Simulation summary

amorphous Al2O3 network, one H2 molecule, lowest-energy site in one cell, centered 2.56 Å from the nearest atom of the pristine glass, shortest contact H–O 2.28 Å; PBE0-D3(BJ) on r²SCAN+rVV10 geometries (remark: not checked against measurements; a learned potential made the glass); solution energy (from the free gas, negative if bound): 0.03 eV
Al3Sc [Pm-3m], Rh on Al's site, rich limits set by the pure elements or spontaneous vacancies, ignoring other compounds; RPBE on r²SCAN geometries (remark: not checked against measurements); solution energy (Al-rich, Rh from bulk Rh): -1.30 eV; solution energy (Sc-rich, Rh from bulk Rh): -1.88 eV
RuAl [Pm-3m], O trapped at a vacancy of Al, O next to 2 Al and 2 Ru, one Ru atom moved from its own site to a site of Al, including the vacancy's formation, O taken from O2 gas, removed Al referred to the pure element; DFT-r2SCAN (remark: not checked against measurements); solution energy (without zero-point energy): 2.08 eV; solution energy (with zero-point energy): 2.10 eV
AlCTi2 [P63/mmc], oxygen trapped by the titanium vacancy, 3-fold Ti-coordinated O, one Al transferred from the Al to the Ti sublattice, relative to the defect-free host, O supplied by H2O with H2 as by-product, Ti at its elemental chemical potential; DFT-r2SCAN (remark: not checked against measurements); solution energy (without zero-point energy): 2.31 eV; solution energy (with zero-point energy): 2.08 eV
Al atom dissolved interstitially in amorphous HfSiO4, q = +1, midgap Fermi level, mean over the most stable site in each supercell; PBEsol on r²SCAN geometries (remark: not checked against measurements; a learned potential made the glass); solution energy (against bulk Al): -0.62 eV; solution energy (against a free Al atom): -4.43 eV
amorphous SiO2 network, one CO2 molecule, lowest-energy site in one cell, centered 2.8 Å from the nearest atom of the pristine glass, shortest contact C–O 2.84 Å; PBE0-D3(BJ) on r²SCAN+rVV10 geometries (remark: not checked against measurements; a learned potential made the glass); solution energy (from the free gas, negative if bound): -0.39 eV
amorphous organosilicate dielectric (SiCOH) averaging 0.33 methyl groups per silicon atom (simulated as Si30C10O55H30), one CO2 molecule, lowest-energy site in one cell, centered 3.04 Å from the nearest atom of the pristine glass, shortest contact O–H 2.82 Å; rev-vdW-DF2 on r²SCAN+rVV10 geometries (remark: not checked against measurements; the glass is a bond-switching model); solution energy (from the free gas, negative if bound): -0.41 eV
Ni atom dissolved interstitially in amorphous Si3N4, q = +1, midgap Fermi level, mean over the most stable site in each supercell; PBEsol on r²SCAN geometries (remark: not checked against measurements; a learned potential made the glass; the guest binds to a flaw of the glass in some cells); solution energy (against bulk Ni): 1.47 eV; solution energy (against a free Ni atom): -3.98 eV
TiN (titanium mononitride) [Fm-3m], Fe on the Ti site (Fe_Ti); PBEsol on r²SCAN geometries (remark: not checked against measurements); solution energy (against bulk Fe and bulk Ti): 4.04 eV
W2N (ditungsten nitride) [I41/amd], Ti interstitial defect (Ti_i); PBEsol on r²SCAN geometries (remark: not checked against measurements; the host's order may not be its lowest; a lower, disordered structure isn't counted; it pushes an atom of W off its site); solution energy (against bulk Ti): 5.30 eV
TiB2 (titanium diboride) [P6/mmm], Cu on the Ti site (Cu_Ti); DFT-r2SCAN (remark: not checked against measurements; may not be converged with the cell's size); solution energy (against bulk Cu and bulk Ti): 5.15 eV
W atom dissolved interstitially in amorphous Ru50Ta50, optimized from starting points in the largest free-volume pockets, avg. over sites; PBEsol on r²SCAN geometries (remark: not checked against measurements; a learned potential made the glass); solution energy (against bulk W): 0.87 eV
Al (aluminium) [Fm-3m], N bound to a monovacancy, vacancy creation plus N insertion beside 4 Al, NH3 dissociating to supply N and give off H2; r²SCAN+rVV10 on rescaled r²SCAN geometries (remark: not checked against measurements; a site further from the vacancy may bind it more); solution energy (without zero-point energy): 0.92 eV; solution energy (with zero-point energy from r2SCAN): 0.51 eV
an extra Ru atom in amorphous silicon oxycarbide with 9% C and no H, charge +2, Fermi level at mid-gap, mean over cells' lowest sites; DFT-r2SCAN (remark: not checked against measurements; the glass is a bond-switching model); solution energy (against bulk Ru): 6.02 eV; solution energy (against a free Ru atom): -0.25 eV
hydrogenated amorphous silicon carbide (SiC:H) with 42% H (modelled as Si40C44H60), one Xe atom, at one cell's lowest site, centred 1.5 Å from the nearest atom of the undisturbed glass, closest contact Xe to H 2.42 Å; r²SCAN on r²SCAN+rVV10 geometries (remark: not checked against measurements; the glass is a bond-switching model); solution energy (from the free gas, negative if bound): 1.56 eV
Ru atom dissolved interstitially in amorphous W4N, optimized from starting points in the largest free-volume pockets, avg. over sites; DFT-r2SCAN (remark: not checked against measurements; a learned potential made the glass); solution energy (against bulk Ru): 1.03 eV
amorphous carbon hydrogenated to 36 at.% H (model composition C96H54), one Cl2 molecule, lowest-energy site in one cell, centered 2.29 Å from the nearest atom of the pristine glass, shortest contact Cl–H 2.06 Å; r²SCAN+rVV10 (remark: not checked against measurements; the glass is a bond-switching model; for the intact gas, which may also react with the glass); solution energy (from the free gas, negative if bound): 0.64 eV; zero-point correction to the solution energy: 0.05 eV
TiAlN2 [I41/amd], Co on Al's site, an ordered alloy; PBEsol on r²SCAN geometries (remark: not checked against measurements); solution energy (against bulk Co and bulk Al): 2.56 eV
CH2-bridged OSG (SiCOH) with CH2 at 25% of the bridging sites (modeled as Si32C16O48H32), one Ne atom, lowest-energy site in one cell, centered 2.53 Å from the nearest atom of the pristine glass, shortest contact Ne–H 2.58 Å; r²SCAN on r²SCAN+rVV10 geometries (remark: not checked against measurements; the glass is a bond-switching model); solution energy (from the free gas, negative if bound): -0.06 eV
amorphous SiOCN (hydrogen content 11 at.%, cell composition Si40O40N18C10H14), one CH4 molecule, most stable site in a single supercell, center 2.6 Å from the nearest unperturbed host atom, shortest guest–host distance d(H–H) = 2.35 Å; rev-vdW-DF2 on r²SCAN+rVV10 geometries (remark: not checked against measurements; the glass is a bond-switching model); solution energy (from the free gas, negative if bound): -0.37 eV
porous organosilicate glass (SiCOH) with a CH3:Si ratio of 2:3 (Si27C18O45H54 model), one NH3 molecule, lowest-energy site in one cell, centered 2.77 Å from the nearest atom of the pristine glass, shortest contact H–O 2.31 Å; r²SCAN on r²SCAN+rVV10 geometries (remark: not checked against measurements; the glass is a bond-switching model); solution energy (from the free gas, negative if bound): -0.29 eV
AuAl2 (purple gold) [Fm-3m], chlorine trapped by the aluminum vacancy, Cl with 4 Au and 6 Al neighbors, including Al vacancy formation, chemical potentials from gaseous Cl2 for Cl and the pure element for Al; DFT-r2SCAN (remark: not checked against measurements); solution energy (without zero-point energy): 1.89 eV; solution energy (with zero-point energy): 1.90 eV
interstitial Na atom in OSG (SiCOH) with two methyl groups per three Si atoms, q = +1, midgap Fermi level, mean over the most stable site in each supercell; PBEsol on r²SCAN geometries (remark: not checked against measurements; the glass is a bond-switching model); solution energy (against bulk Na): -1.25 eV; solution energy (against a free Na atom): -2.40 eV
V atom dissolved interstitially in amorphous SiO2, q = +3, midgap Fermi level, mean over the most stable site in each supercell; HSE06 on r²SCAN geometries (remark: not checked against measurements; a learned potential made the glass); solution energy (against a free V atom): 0.13 eV
Al atom dissolved interstitially in amorphous Si4O5N2, q = +1, midgap Fermi level, mean over the most stable site in each supercell; DD-PBE0 on r²SCAN geometries (remark: not checked against measurements; a learned potential made the glass); solution energy (against a free Al atom): -3.55 eV
added aluminum atom in amorphous SiO2 of low density, q = +1, midgap Fermi level, mean over the most stable site in each supercell; HSE06 on r²SCAN geometries (remark: not checked against measurements; the glass is a bond-switching model); solution energy (against a free Al atom): -2.60 eV
hydrogenated amorphous silicon carbon nitride (SiCN:H) with 39 at.% H (model composition Si36N22C28H54), one H2O molecule, lowest-energy site in one cell, centered 2.17 Å from the nearest atom of the pristine glass, shortest contact H–N 1.88 Å; r²SCAN on r²SCAN+rVV10 geometries (remark: not checked against measurements; the glass is a bond-switching model; for the intact gas, which may also react with the glass); solution energy (from the free gas, negative if bound): -0.55 eV
Bi interstitial in hydrogenated amorphous silicon carbonitride (a-SiCN:H, 39 at.% H), q = +2, midgap Fermi level, mean over the most stable site in each supercell; r²SCAN+rVV10 on r²SCAN geometries (remark: not checked against measurements; the glass is a bond-switching model; the glass settled further in some cells); solution energy (against bulk Bi): 4.27 eV; solution energy (against a free Bi atom): 1.72 eV
NiAl [Pm-3m], Cu on Ni's site; DFT-r2SCAN (remark: not checked against measurements); solution energy (against bulk Cu and bulk Ni): 0.76 eV
interstitial Ga atom in OSG (SiCOH) with two methyl groups per three Si atoms, charge state 0, averaged over the lowest-energy site in each cell; PBEsol on r²SCAN geometries (remark: not checked against measurements; the glass is a bond-switching model); solution energy (against bulk Ga): 2.74 eV; solution energy (against a free Ga atom): -0.32 eV
amorphous AlN network, one Ar atom, lowest-energy site in one cell, centered 0.78 Å from the nearest atom of the pristine glass, shortest contact Ar–Al 2.52 Å; r²SCAN on r²SCAN+rVV10 geometries (remark: not checked against measurements; a learned potential made the glass; bonds of the glass change); solution energy (from the free gas, negative if bound): 3.19 eV
TiSi2 (titanium disilicide) [Fddd], Rh on the Ti site (Rh_Ti); optB86b-vdW on r²SCAN geometries (remark: not checked against measurements); solution energy (against bulk Rh and bulk Ti): 0.64 eV